First-principles data

| Formula | Space group | Case | lab value | Theory | Remark | Result |
|---|---|---|---|---|---|---|
| GaSF | - | Sn substituting for Ga in a sheet, 1 in 12 | - | r2SCAN | - | lattice constant a 3.638 angstrom; cell length b 5.220 angstrom; vertical height h between the lowest and highest atoms 4.350 angstrom; average distance from the dopant site to its nearest neighbor 1.952 angstrom; ΔA_atom/A_atom 3.298 % |
| AlAu₁₄Mg | #123 | Cu_Au (site 4 of 5), 1 in 28 | - | r2SCAN | - | lattice constant a 5.825 angstrom; unit-cell parameter c 8.055 angstrom; average nearest-neighbor distance at the 12-coordinate dopant site 2.807 angstrom; change in average atomic volume -0.993 % |
| GaAl2B2As5 | R3m | - | - | r2SCAN | - | lattice constant a 3.769 angstrom; unit-cell parameter c 46.68 angstrom |
| MgCu2Se2 | - | (11-20) film, about 8 Å thick (on the ordered crystal's own axes) | - | PBEsol | - | lattice constant a 6.778 angstrom; cell length b 7.025 angstrom; ⟨d_NN⟩ 2.422 angstrom; vertical height h between the lowest and highest atoms 6.356 angstrom |
| HgBr₂ | #164 | - | HgBr2 (rhombic, Cmc21): density 6.109 g/cm³ (298 K) | HSE06+D3 | - | lattice constant a 4.078 angstrom; unit-cell parameter c 6.389 angstrom; ρ 6.503 g/cm³; ⟨d_NN⟩ 2.827 angstrom; average spacing between neighboring layers 6.389 angstrom |
| Ag2ZnGeTe4 | I-4 | - | - | r2SCAN | - | lattice constant a 6.361 angstrom; unit-cell parameter c 12.08 angstrom |
| Ta3MoAsP3 | Amm2 | V substituting for Mo, 25% V | - | r2SCAN | - | lattice constant a 3.298 angstrom; cell length b 6.652 angstrom; unit-cell parameter c 11.52 angstrom; average nearest-neighbor distance at the 6-coordinate dopant site 2.483 angstrom; change in average atomic volume -0.372 % |
| BaH₂Ni₃V₂O₁₀ | #166 | Fe_Ni, 1 in 6 | - | PBEsol | not the ground state | lattice constant a 5.801 angstrom; unit-cell parameter c 20.73 angstrom; average nearest-neighbor distance at the 6-coordinate dopant site 2.053 angstrom; change in average atomic volume 0.430 % |
| TaMo3Se4Te4 | P1 | - | - | r²SCAN+rVV10 | - | lattice constant a 3.456 angstrom; cell length b 5.989 angstrom; unit-cell parameter c 14.08 angstrom |
| ordered GeS₀.₂₅Se₀.₇₅ | #6 | - | - | r²SCAN+rVV10 | doubtful: two programs disagree under rev-vdW-DF2 | lattice constant a 4.521 angstrom; cell length b 3.755 angstrom |
| Ga2AlN3 | Cc | - | - | HSE06 | - | lattice constant a 9.467 angstrom; cell length b 5.467 angstrom; unit-cell parameter c 6.011 angstrom |
| Al₆Ni₃Co₂Rh | #38 | - | - | r2SCAN | - | lattice constant a 2.860 angstrom; cell length b 5.681 angstrom; unit-cell parameter c 17.52 angstrom |